When a Si atom (bonded to 3 O at 1.61 to 1.63 Å and 1 Si at 2.34 Å; 4.0 Å from the defect's centre; 0.6 Å into the amorphous SiO2 from the interface) at a Si dangling bond (backed by three O) (charge 0; spin moment 1 μB; 1.2 Å into the amorphous SiO2 from the interface) in a stack of (111)Si/SiO$_2$ structure (model no. 2) is calculated with PBEsol ΔSCF on HSE06 geometries (remark: atoms' shifts narrowly missed their lab check; one small model of the interface; the frozen core made Si's shifts 12% too large in test molecules; includes this model's interface dipole), the initial-state part of ΔE$_B$(Si 2p) w.r.t. the mean E$_B$ of interior sites in the Si with the defect absent is 1.10 eV and the final-state relaxation part of the Si 2p chemical shift vs. the average line inside defect-free silicon is 1.25 eV.